Calculations on cobalt at the selenium position (site 1 of 3) in hafnium triselenide (HfSe3) (P21/m) (on 1 of 24 sublattice sites) with r2SCAN+rVV10 (remark: doubtful: the moment doesn't fit the electron count, so bands are partly filled on this k-mesh) yield a total magnetic moment per cell of 2 μ_B and a largest atomic spin magnetic moment of 1.867 μ_B.

With r2SCAN+rVV10, we obtain for W substituting for Ga in InGaZnO4 (R3m) (1 in 4) (remark: doubtful: the moment doesn't fit the electron count, so bands are partly filled on this k-mesh) a total magnetic moment per cell of 2.11 μ_B and a largest atomic spin magnetic moment of 1.012 μ_B.

With r2SCAN, we obtain for a neutral Y vacancy in FrY2F7 (Cmmm) (30-atom cell) a total magnetic moment per cell of 3 μ_B and a largest atomic spin magnetic moment of 0.495 μ_B.

With BEEF-vdW, we obtain for a neutral aluminum monovacancy (site 5 of 8) in ordered AlP0.125As0.625Sb0.25 (Cm) (32-site supercell) (remark: doubtful) a total magnetic moment per cell of 0.415 μ_B and a largest atomic spin magnetic moment of 0.047 μ_B.

With r2SCAN, we obtain for a neutral carbon-on-nitrogen antisite in nickel carbodiimide (NiCN2) (Cmcm) (32-site supercell) (remark: doubtful) a total magnetic moment per cell of 0.942 μ_B.

With LDA, we obtain for a neutral indium monovacancy (site 1 of 2) in In5AlAs6 (P31m) (36-site supercell) (remark: doubtful) a total magnetic moment per cell of 0.001 μ_B and a largest atomic spin magnetic moment of 0.000 μ_B.

With mBEEF, we obtain for tin at the indium position in LiCd2InTe4 (I-42m) (on 1 of 4 sublattice sites) (remark: doubtful: the moment doesn't fit the electron count, so bands are partly filled on this k-mesh) a total magnetic moment per cell of 0.500 μ_B and a largest atomic spin magnetic moment of 0.088 μ_B.

Calculations on cadmium at the copper position in AgCuF6 (R-3) (on 1 of 4 sublattice sites) with mTASK yield a total magnetic moment per cell of 1 μ_B and a largest atomic spin magnetic moment of 0.967 μ_B.

Calculations on a neutral Sb-on-Al antisite (next to 1 As and 3 P) in Al4PAsSb2 (R3m) (32-atom cell) with TPSS yield a total magnetic moment per cell of 0.074 μ_B and a largest atomic spin magnetic moment of 0.012 μ_B.

Calculations on silicon at the arsenic position (7-fold site) in CaAs2 (Pnma) (on 1 of 16 sublattice sites) with PBEsol (remark: doubtful) yield a total magnetic moment per cell of 0.406 μ_B and a largest atomic spin magnetic moment of 0.051 μ_B.

With HSE06, we obtain for Ga substituting for Ge in TiMnCoGe (F-43m) (1 in 8) (remark: doubtful) a total magnetic moment per cell of 0.250 μ_B and a largest atomic spin magnetic moment of 0.045 μ_B.

With r2SCAN, we obtain for silicon at the aluminum position in CsAlSe2 (Ama2) (on 1 of 8 sublattice sites) a total magnetic moment per cell of 1 μ_B and a largest atomic spin magnetic moment of 0.242 μ_B.